Pb2VO2(SeO3)2Cl (P21)
functional: r2SCAN+rVV10
calculated density: 6.05 g/cm³
ΔE vs. competing phases: -6 meV atom⁻¹
atomization energy per atom: 4.42 eV atom⁻¹
experiment: Pb2VO2(SeO3)2Cl (monoclinic): density 5.926 g/cm³ (calculated from X-ray cell)